Ho2NiB4O10 (P2_1/c, no. 14) | r2SCAN+U | electron density-of-states effective mass 18 m_e | effective density of states for electrons at T = 300 K 1.9e+21 cm⁻³ | CB1–CB2 separation within the CBM spin channel 0.00 eV | separation between the spin-up and spin-down conduction band minima 1.49 eV | effective hole mass 5.8 m_e | effective hole mass for density of states calculations 4.1 m_e
TlCuCrCl6 (C2, no. 5) | r2SCAN+U+rVV10 | atomic volume 25.7 Å3/atom
Pd3Pt4In (I4/mmm, no. 139) | DFT (r2SCAN) | total spin magnetization with SOC 0.00 μB per formula unit
VCoGa2 (P4/mmm, no. 123) | DFT (r2SCAN) | plasma frequency 3.50 eV | square root of the mean-square Fermi velocity 3.78 ×10⁵ m/s | λ × ρ0 16.2 ×10⁻¹⁶ Ω m² | lowest Drude plasma frequency 3.40 eV | largest principal plasma frequency 3.70 eV | ρ0λ along the best axis 15.6 ×10⁻¹⁶ Ω m²
Ca3Te2S (P-3m1, no. 164) | hybrid DFT (HSE06) | computed VBM–CBM gap 2.16 eV
Y2MgCoO6 (R-3, no. 148) | r2SCAN+U | distance to the convex hull 59 meV per atom | theoretical density 5.57 g cm⁻³
Tl5Cd2Cl12 (C2/m, no. 12) | r2SCAN+rVV10 | magnetic moment 0.05 Bohr magnetons per atom
ScMn2Al (P4mm, no. 99) | DFT (r2SCAN) | mean Bader charge on scandium atoms 1.24 e | mean Bader charge on manganese atoms -0.39 e | mean Bader charge on aluminum atoms -0.45 e
Rb3PbCr2Cl9 (C2, no. 5) | hybrid DFT (HSE06) | largest absolute integrated magnetization in any Cr atomic sphere 3.44 Bohr magnetons
EuAtCl (Pnma) | r2SCAN+rVV10 | magnetic moment 2.33 Bohr magnetons per atom
NbAsSe5 (P2_1/m, no. 11) | r2SCAN+rVV10 | ρλ product along the least favorable axis 221 ×10⁻¹⁶ Ω m²
MnWO3F2 (Cmcm, no. 63) | r2SCAN+U | electron effective mass along [100] 0.80 m_e | electron effective mass me* along the b direction 7.9 m_e
Sr6Pd2Au (P-31m) | DFT (r2SCAN) | orbital-resolved DOS at EF for Sr 4d (eV⁻¹ per Sr atom) 0.52 | orbital-resolved DOS at EF for Pd 4d (eV⁻¹ per Pd atom) 0.042 | orbital-resolved DOS at EF for Au 5d (eV⁻¹ per Au atom) 0.015
NbFeSi (Pnma, no. 62) | DFT (r2SCAN) | mean Bader charge on niobium atoms 1.04 e | mean Bader charge on iron atoms -0.09 e | mean Bader charge on silicon atoms -0.95 e
Mg2SnS (R-3m, no. 166) | hybrid DFT (HSE06) | computed band gap including spin-orbit coupling 0.00 eV
Sc3GaO6 (R-3) | DFT (r2SCAN) | electron effective mass 3.70 m_e
Ti4CrAl3 (P4/mmm) | DFT (r2SCAN) | mean Bader charge on titanium atoms 0.85 e | mean Bader charge on chromium atoms -0.99 e | mean Bader charge on aluminum atoms -0.80 e
MgRh4Ir (C2/m, no. 12) | DFT (r2SCAN) | N(EF) 1.33 per eV per atom
A-site-ordered perovskite CaCu3Mn4O12 | r2SCAN+U | ηQ(Mn) 0.00 | magnitude of the Mn quadrupole coupling constant 9.60 MHz | position of the highest-frequency peak in the manganese NQR spectrum 2.88 MHz | zz component of the O electric-field-gradient tensor in its principal axis system -9.39 ×10²¹ V/m² | ηQ(O) 0.74 | magnitude of the O quadrupole coupling constant 5.81 MHz
Cs2UBr6 (Fm-3m, no. 225) | r2SCAN+U | magnitude of the Br quadrupole coupling constant 42.3 MHz | position of the highest-frequency peak in the bromine NQR spectrum 21.2 MHz
PuPd (Pnma, no. 62) | DFT (r2SCAN) | Pu 6d orbital occupancy per atom 2.1 | Pu 6d-band center vs. EF (occupied states) -2.43 eV | Pu 5f orbital occupancy per atom 5.3 | Pu 5f-band center vs. EF (occupied states) -1.07 eV | Pd 4d orbital occupancy per atom 9.2 | Pd 4d-band center vs. EF (occupied states) -3.53 eV
CeAl2AmO6 (Imm2) | r2SCAN+U | atomic volume 10.7 Å3/atom
CaO (P6_3/mmc, no. 194) | r2SCAN + SOC | energy separation of the spin-split valence bands 0.00 meV | VB spin-splitting coefficient α 0.00 eV Å | conduction-band spin splitting Δc 0.00 meV | coefficient α of the linear-in-k spin splitting in the conduction band 0.00 eV Å
Au2InBi (R-3m, no. 166) | DFT (r2SCAN) | nearest-neighbour Au–In distance 2.82 Å | nearest-neighbour Au–Bi distance 2.96 Å
ScMgCuAu (F-43m, no. 216) | DFT (r2SCAN) | ε″ (interband, 0.5 eV) 100 | ε″ (interband, 0.75 eV) 53 | ε″ (interband, 1 eV) 23 | ε″ (interband, 1.25 eV) 11 | ε″ (interband, 1.5 eV) 7.9 | ε″ (interband, 2 eV) 5.4
Ni2Ge (P2_1/m, no. 11) | DFT (r2SCAN) | orbital-resolved DOS at EF for Ni 3d (eV⁻¹ per Ni atom) 0.38 | orbital-resolved DOS at EF for Ge 4s (eV⁻¹ per Ge atom) 0.046 | orbital-resolved DOS at EF for Ge 4p (eV⁻¹ per Ge atom) 0.20
K6Be8O11 (P-1, no. 2) | r2SCAN + SOC | energy separation of the spin-split valence bands 0.00 meV | VB spin-splitting coefficient α 0.00 eV Å | conduction-band spin splitting Δc 0.00 meV | coefficient α of the linear-in-k spin splitting in the conduction band 0.00 eV Å
C16H24MgN2O8 (P-1, no. 2) | r2SCAN+rVV10 | distance to the convex hull 176 meV per atom | E_coh 4.66 eV/atom | theoretical density 1.47 g cm⁻³
V12FeAl3 (Pmmm, no. 47) | DFT (r2SCAN) | dNN(V–V) 2.21 Å | nearest-neighbour V–Fe distance 2.58 Å | nearest-neighbour V–Al distance 2.63 Å
NaCuCdSe2 (P2/c, no. 13) | hybrid DFT (HSE06) | computed Eg^dir 2.76 eV | computed band gap including spin-orbit coupling 2.44 eV
NaLi3Mg4F12 (Im-3, no. 204) | hybrid DFT (HSE06) | computed VBM–CBM gap 9.64 eV
NaBa3US6 (R-3c, no. 167) | r2SCAN+rVV10 shifted to the HSE06 gap | long-wavelength limit of the optical refractive index n∞ 2.22 | electronic part of the relative permittivity (εel) 4.94 | real refractive index (589 nm) 2.34 | static electronic birefringence 0.028 | optical anisotropy Δn (589 nm) 0.032 | energy at which direct absorption first reaches 1 per micrometre 3.20 eV